Ba₂Pt₂Cd [Immm, no. 71] was studied in DFT-PBE, where its calculated E_g equals 0.00 eV. Within r2SCAN+rVV10, a (10-12) slab of Li₂PtCl₆ [P-31m, no. 162] is found to have an E_surf of 0.19 J m-2. Within PBEsol, Si: silicon with 3 C and 2 N added, structure 07778b is found to have an E_rel (start = 0) of -2.20 eV. orthorhombic TiNiSi was studied in DFT-r2SCAN, where its ρ equals 5.75 g/cm^3, its decomposition energy ΔE_d (compound minus competing phases) equals -81 meV atom⁻¹, its E_coh equals 5.54 eV atom⁻¹ and its Fermi-level density of states equals 0.12 per eV per atom. A (111) slab of L12 NbRu₃ was studied in DFT-PBE, where its E_surf equals 2.24 J m-2. Within r2SCAN+rVV10, LiCu₂P₂ [I4/mmm, no. 139] is found to have a calculated E_g of 0.00 eV. Within r2SCAN+rVV10, CaNi₂As₂ [I4/mmm, no. 139] is found to have a formation energy per atom of -0.74 eV atom⁻¹. Within DFT-r2SCAN, Zr₂GeAs₃ [Pmc2₁, no. 26] is found to have a ρ of 6.98 g/cm^3, a decomposition energy ΔE_d (compound minus competing phases) of 25 meV atom⁻¹, an E_coh of 4.88 eV atom⁻¹ and a Fermi-level density of states of 0.21 per eV per atom. Within DFT-r2SCAN, the (11-23) surface of BaNi12B6 [R-3m] (no spin) is found to have an E_surf of 2.08 J m-2. Within r2SCAN+rVV10, a (001) slab of LuOI [P4/nmm, no. 129] is found to have a valence band maximum below the vacuum level of 6.41 eV. Within DFT-PBE, KNi₂Si₂ [I4/mmm, no. 139] is found to have a ρ of 3.63 g/cm^3, a decomposition energy ΔE_d (compound minus competing phases) of 224 meV atom⁻¹, an E_coh of 4.08 eV atom⁻¹ and a Fermi-level density of states of 0.49 per eV per atom. YTh3N5 [P3m1] was studied in DFT-r2SCAN, where its magnetic moment per atom equals 0.00 μB/atom. TiN: the TiN(001) surface with 3 Al added and 1 N removed, structure 64d287 was studied in PBEsol, where its E_rel (start = 0) equals 0.40 eV. Within r2SCAN+rVV10, a (001) slab of BaZr₂TeS₃ [I4/mmm, no. 139] is found to have an E_surf of 0.31 J m-2. Within optB86b-vdW, Tl₃GaS₃ [P-1, no. 2] is found to have an average volume per atom of 26.8 A^3/atom. Within DFT-PBE, Ba₄Y₃Pb₄ [P-42m, no. 111] is found to have a maximum on-site magnetic moment of 0.15 μB, a saturation magnetization of 0.02 T, an absolute spin polarisation at the Fermi level of 78 % and a magnetic energy difference ΔE = E_other − E_FM (lowest-energy other order) of 8 meV per magnetic atom.